DFT results

CaY4PtAu9 (space group I4mm) / r2SCAN / electrical resistivity at 300 K: 15.5 μΩ cm
YCu3O3 (space group Im-3) / r2SCAN+U / ΔE_f: -1.72 eV per atom